DFT results

Q: What does HSE06 on r2SCAN geometries give for a Ga atom (bonded to 4 O; 3.95 Å from the defect) at an O vacancy holding one H (charge +1; as H on metal; the missing O was bonded to 2 Ga and 1 Zn; nearest metals Ga at 1.7 Å, Ga at 2.2 Å, Zn at 2.7 Å, Ga at 2.9 Å and Ga at 3.5 Å) in amorphous phase of In-Ga-Zn-O with 1:4:1 cation stoichiometry (remark: such values missed their lab check; a learned potential made the glass)?
A: The C_Q (e²qQ/h) of ⁷¹Ga is 13.5 MHz.

Q: What does LAK on r2SCAN geometries give for a Ga atom (bonded to 4 O; 3.85 Å from the defect) at an O vacancy (charge 0; the missing O was bonded to 2 In and 2 Zn; nearest metals Zn at 1.4 Å, In at 1.8 Å, Zn at 2.3 Å, In at 3.1 Å and Zn at 3.2 Å) in amorphous In-Ga-Zn oxide (In:Ga:Zn = 1:3:2) (remark: such values missed their lab check; a learned potential made the glass)?
A: The C_Q (e²qQ/h) of ⁷¹Ga is 10.5 MHz.

Q: What does DFT (r2SCAN) give for a Ga atom (bonded to 4 O at 1.82 to 1.90 Å) in amorphous GaZnO_x (Ga/Zn = 2/1) (defect-free, quenched sample 5) (remark: such values missed their lab check; a learned potential made the glass)?
A: The C_Q (e²qQ/h) of ⁷¹Ga is 18.9 MHz and the quadrupole asymmetry parameter η is 0.65.

Q: What does DFT (r2SCAN) give for a Ga atom (with a share of the trapped electrons; neighbours O at 1.88, 1.88 and 2.00 Å; nearest metal In at 2.67 Å; 1.7 Å from the defect) at an O vacancy holding one H (charge -1; as H on metal; the missing O was bonded to 3 In and 1 Ga; nearest metals Ga at 1.7 Å, In at 1.9 Å, In at 2.4 Å, In at 2.5 Å and In at 3.6 Å) in amorphous InGaO_x (In/Ga = 3/1) (remark: such values missed their lab check; a learned potential made the glass; it may ionize in a larger cell; metals trap two of the electrons, and in HSE06 such forms are almost never as stable as charge +1; the sign means little, as η is near 1)?
A: The C_Q (e²qQ/h) of ⁷¹Ga is -23.0 MHz and the quadrupole asymmetry parameter η is 0.98.

Q: What does HSE06 on r2SCAN geometries give for a Ga atom (bonded to 5 O at 1.82 to 2.06 Å) in amorphous phase of In-Ga-Zn-O with 3:2:1 cation stoichiometry (defect-free, quenched sample 4) (remark: such values missed their lab check; a learned potential made the glass)?
A: The C_Q (e²qQ/h) of ⁷¹Ga is -14.7 MHz.

Task: estimate the DFT (r2SCAN) result for a Ga atom (bonded to 4 O at 1.83 to 1.90 Å) in amorphous InGaO_x (In/Ga = 1/1) (defect-free, quenched sample 8) (remark: such values missed their lab check; a learned potential made the glass; the sign means little, as η is near 1).
Answer: C_Q (e²qQ/h) of ⁷¹Ga -9.4 MHz and quadrupole asymmetry parameter η 0.94

Q: What does DFT (r2SCAN) give for a Ga atom (bonded to 4 O; 2.71 Å from the defect) at an O vacancy (charge +2; the missing O was bonded to 3 Ga; nearest metals Ga at 1.7 Å, Ga at 2.4 Å, Ga at 2.7 Å, Ga at 2.9 Å and Ga at 3.2 Å) in amorphous GaZnO_x (Ga/Zn = 5/1) (remark: such values missed their lab check; a learned potential made the glass)?
A: The C_Q (e²qQ/h) of ⁷¹Ga is 18.7 MHz and the quadrupole asymmetry parameter η is 0.44.

Q: What does LAK on r2SCAN geometries give for a Ga atom (neighbours O at 1.83, 1.87, 1.89 and 2.24 Å; H at 1.72 Å; nearest metal Ga at 2.85 Å; 1.72 Å from the defect) at an O vacancy holding one H (charge -1; as H on metal; the missing O was bonded to 1 In and 3 Ga; nearest metals Ga at 1.7 Å, Ga at 1.9 Å, Ga at 2.2 Å, In at 2.5 Å and Ga at 3.4 Å) in amorphous InGaO_x (In/Ga = 1/2) (remark: such values missed their lab check; a learned potential made the glass; it may ionize in a larger cell; metals trap two of the electrons, and in HSE06 such forms are almost never as stable as charge +1)?
A: The C_Q (e²qQ/h) of ⁷¹Ga is -29.1 MHz and the quadrupole asymmetry parameter η is 0.36.